YAu3Ga2(001) (C2/m, monoclinic), 12.7 Å thick film by r²SCAN → density of states within about 0.2 eV of the Fermi energy 0.433 states/eV per atom